Calculated properties

HSE06-D3(BJ)//r2SCAN+rVV10 predicts that the etch step (*O)3SiCl + HF(g) + HF(g) → (*O)2SiClF + *OH + HF(g) (HF breaking the Si-O back bond, with a second HF as the proton's relay) on α-cristobalite SiO<sub>2</sub>(101) slab terminated with Cl at an areal density of 4.9 nm⁻² (A<sub>cell</sub> = 1.63 nm²) has a theoretical gap of the thin slab with its surface states (before the step) of 7.76 eV, a highest occupied level of the slab (before the step, relative to vacuum) of -9.27 eV, a lowest unoccupied level of the slab (before the step, relative to vacuum) of -1.51 eV, a theoretical gap of the thin slab with its surface states (after the step, with any gaseous product gone) of 7.62 eV, a highest occupied level of the slab (after the step, with any gaseous product gone, relative to vacuum) of -9.08 eV and a lowest unoccupied level of the slab (after the step, with any gaseous product gone, relative to vacuum) of -1.45 eV. HSE06-D3(BJ)//r2SCAN+rVV10 predicts that the etch step (*GeF)(*Si)2SiF + F2(g) → (*Si)2SiF2 + *GeF2 (F2 breaking the Si-Ge dimer bond) on dimerized Si<sub>0.5</sub>Ge<sub>0.5</sub>(100)-(2×1) with all dimer atoms singly capped by fluorine (scission of the 2.47 Å bond at the Si center initially coordinated by one F (1.59 Å), two Si (2.35, 2.35 Å) and one Ge (2.47 Å), 1.22 nm² cell) (remark: its k-points omit Γ, so the gap may be too wide; one random arrangement of the alloy) has a theoretical gap of the thin slab with its surface states (before the step) of 1.82 eV, a highest occupied level of the slab (before the step, relative to vacuum) of -7.38 eV, a lowest unoccupied level of the slab (before the step, relative to vacuum) of -5.56 eV, a theoretical gap of the thin slab with its surface states (after the step, with any gaseous product gone) of 1.91 eV, a highest occupied level of the slab (after the step, with any gaseous product gone, relative to vacuum) of -7.38 eV and a lowest unoccupied level of the slab (after the step, with any gaseous product gone, relative to vacuum) of -5.48 eV. HSE06-D3(BJ)//r2SCAN+rVV10 predicts that the etch step (*Si)2(*SiH)SiH + H2O2(g) → (*Si)2SiH(OH) + *SiH(OH) (H2O2 breaking the Si-Si dimer bond; biaxially strained by -2%) on Si(100)-2×1 with the dangling bond of every dimer atom saturated by one H (A<sub>cell</sub> = 1.14 nm²) (remark: its k-points omit Γ, so the gap may be too wide) has a theoretical gap of the thin slab with its surface states (before the step) of 2.12 eV, a highest occupied level of the slab (before the step, relative to vacuum) of -5.30 eV, a lowest unoccupied level of the slab (before the step, relative to vacuum) of -3.18 eV, a theoretical gap of the thin slab with its surface states (after the step, with any gaseous product gone) of 2.07 eV, a highest occupied level of the slab (after the step, with any gaseous product gone, relative to vacuum) of -5.23 eV and a lowest unoccupied level of the slab (after the step, with any gaseous product gone, relative to vacuum) of -3.17 eV.